Computed values

## ErCoC (P42/mmc)
DFT (r2SCAN) results
remark: doubtful
volume: 14.7 Å³ per atom